First-principles data

With r2SCAN+rVV10, we obtain for the reaction H2O(g) → OH* + H* (dissociative adsorption; OH goes to the In atom and H to the P atom) at two bonded surface atoms (bare In and bare P) on clean InP(110) (1.47 nm² cell) a Δμ (outward, per cell), adsorbed products minus pre-step surface of 0.33 e Å.